DFT results

At the r2SCAN meta-GGA level, SrCo2Al9 [P6/mmm, hexagonal] shows a ρa(300 K) of 16 uOhm cm and a c-axis resistivity at 300 K of 8.1 uOhm cm.
According to r2SCAN meta-GGA, Pd5ZnS [P4/mmm] has a ρa(300 K) of 45 uOhm cm and a c-axis resistivity at 300 K of 31 uOhm cm.
At the r2SCAN meta-GGA level, Zr5Ga3O [P63/mcm] shows a ρa(300 K) of 180 uOhm cm and a c-axis resistivity at 300 K of 94 uOhm cm.
According to PBEsol+SOC, Hf2Ni [I4/mcm] has a ρa(300 K) of 200 uOhm cm and a c-axis resistivity at 300 K of 120 uOhm cm.